DFT results

At the r2SCAN-D4//ωB97X-D3(BJ) level, the pre-reactive complex for gas-phase ligand exchange between MoCl₄ and SiH(CH₃)₃ to form MoHCl₃ and SiCl(CH₃)₃ (multiplicity = 3) (remark: not checked against measurements) shows a ΔH_298 with respect to the isolated reactants of -38.1 kJ mol⁻¹. At the r2SCAN + Landauer transport level, the [010]-tilt symmetric (307) grain boundary in MoSi₂ (C11b structure) (remark: this method missed its lab check on pure metals' clean boundaries; sensitive to the cell, as the crystal has few channels; may not be converged) shows a Sharvin-corrected specific resistance of 10.9 fΩ m², a mean electron reflectivity of 59.9 % and a specific Landauer conductance (per unit area) of 0.05499 ×10¹⁵ S/m².